First-principles data

Q: What does r2SCAN meta-GGA give for Mg<sub>2</sub>NbO<sub>6</sub>Sc (space group #25) (remark: doubtful: it includes the strain energy of another functional's geometry)?
A: The E<sub>f</sub> is -2.83 eV per atom.

Task: estimate the DFT (PBEsol) result for InAlBi2 (space group P3m1) (on the lattice of InGaBi2).
Answer: mean nearest-neighbour (NN) spacing 2.793 Å and average nearest-neighbor distance at the 4-coordinate Al site 2.781 Å

Task: estimate the r2SCAN+D3(BJ)-ATM result for Ga2NAs (space group R3m) (+1.5% shear strain between [11-20] and [0001]).
Answer: mean density of states in a window of roughly ±0.2 eV centred on E<sub>F</sub> 0.123 states/eV per atom

Q: What does PBEsol+D3 give for ordered Mg<sub>0.5</sub>Cd<sub>0.5</sub>Ga<sub>2</sub>O<sub>4</sub> (space group #216)?
A: The effective mass of electrons is 0.24 mₑ.

Task: estimate the DFT (PBE) result for ordered Sn<sub>0.25</sub>Si<sub>0.75</sub>O<sub>2</sub> (space group #5).
Answer: volume 16.3 A^3/atom

Task: estimate the r2SCAN meta-GGA result for ordered Hf<sub>0.5</sub>Ti<sub>0.5</sub>V<sub>2</sub>H<sub>4</sub> (space group #82) (at 8 GPa).
Answer: mean density of states in a window of roughly ±0.4 eV centred on E<sub>F</sub> 0.448 states/eV per atom

Task: estimate the PET-OMAD-S+D3(BJ) (machine-learned potential) result for CsSrCl3 (space group Cm) (+1.5% uniaxial strain along [100]).
Answer: volume 34.1 A^3/atom

Q: What does HSE06@PBE give for Al<sub>2</sub>InN<sub>4</sub>Y (space group #10)?
A: The computed minimum direct band gap is 2.628 eV.

Task: estimate the DFT-LDA result for TiCoAgAl (space group P4mm).
Answer: mean density of states in a window of roughly ±0.2 eV centred on E<sub>F</sub> 0.913 states/eV per atom, Fermi-surface average of v<sub>F</sub> 2.552 10⁵ m/s and maximum site-projected spin moment 0.000 μB

Q: What does PET-OMat-S (machine-learned potential) give for a two-dimensional crystal of Te<sub>2</sub>V (+2.25% uniaxial strain in its plane, at right angles to a shortest lattice vector)?
A: The strain energy is 2.408 meV/atom and the σ<sub>2D</sub> (uniaxial, tensile positive) is 0.904 N/m.

Q: What does SCAN give for ordered Mg<sub>0.5</sub>Zn<sub>0.5</sub>Ga<sub>2</sub>O<sub>4</sub> (space group #216) (on the lattice of MgZnAl4O8)?
A: The computed band gap is 4.14 eV.
In the lab, unstrained Mg0.5Zn0.5Ga2O4 (alloy, spinel, Fd-3m) shows an optical gap of 4.75 eV (single crystal, optical absorption).

Q: What does PET-OMAD-S (machine-learned potential) give for As<sub>3</sub>In<sub>6</sub>P<sub>2</sub>Sb (space group #156) (+2% biaxial strain in the (0001) plane)?
A: The strain energy is 4.472 meV/atom and the mean in-plane stress σ<sub>∥</sub> (positive = tensile) is 1.538 GPa.

Q: What does DFT (PBE) give for ordered Ga<sub>0.2</sub>Al<sub>0.8</sub>P<sub>0.2</sub>As<sub>0.8</sub> (space group #160) (-1% biaxial strain in the (0001) plane)?
A: The computed minimum direct band gap is 1.345 eV.

Q: What does HSE06 hybrid DFT give for weberite-type AlF<sub>7</sub>Na<sub>2</sub>Ni (+1.2% shear strain between [100] and [001])?
A: The computed band gap is 6.33 eV.

Q: What does DFT (PBE) give for Hf2Ni2Sn (space group P4/mbm) (+0.75% uniaxial strain along [100])?
A: The mean density of states in a window of roughly ±0.2 eV centred on E<sub>F</sub> is 0.433 states/eV per atom, the strain energy is 0.428 meV/atom and the applied uniaxial stress (σ > 0 for tension) is 1.078 GPa.

Q: What does HSE06@PBE give for O<sub>6</sub>SnSr<sub>2</sub>Zr (space group #225)?
A: The computed band gap is 5.90 eV.

Task: estimate the PW91 result for MgZnGe2O6 (space group R3).
Answer: computed band gap 3.05 eV

Q: What does PBE+U give for Fe<sub>3</sub>Li<sub>2</sub>O<sub>8</sub>Sb (space group #9)?
A: The maximum site-projected spin moment is 4.290 μB.

Task: estimate the DFT (PBEsol) result for ordered In<sub>0.25</sub>Ga<sub>0.5</sub>Al<sub>0.25</sub>Sb (space group #160).
Answer: volume 30.2 A^3/atom

Q: What does DFT (PBEsol) give for delta2-MoN (+0.75% biaxial strain in the (0001) plane)?
A: The cell parameter a is 2.847 Å, the unit-cell edge length c is 5.619 Å, the mass density is 9.260 g cm⁻³, the mean nearest-neighbour (NN) spacing is 2.162 Å, the shortest bond length from N to its first coordination sphere is 2.162 Å and the distance from N to its farthest first-shell neighbor is 2.162 Å.
When unstrained MoN (hexagonal) is measured, the density is 9.2 g/cm³ (298 K).

Q: What does r2SCAN meta-GGA give for GeN<sub>4</sub>Si<sub>2</sub> (space group #74)?
A: The computed minimum direct band gap is 2.482 eV.

Q: What does HSE06+D3(BJ) give for Ag2H2OSe (space group Pm) (+3% shear strain between [010] and [100]) (remark: doubtful: the step to a band edge, which was taken from another method's bands, may not hold here)?
A: The computed band gap is 0.57 eV.

Task: estimate the revPBE result for AlBiO<sub>3</sub> (space group #140) (remark: doubtful: it includes the strain energy of another functional's geometry).
Answer: E<sub>f</sub> -1.85 eV per atom

Q: What does MACE-MPA-0 (machine-learned potential) give for InLi<sub>2</sub>Tm (space group #225)?
A: The E<sub>f</sub> is -0.27 eV per atom.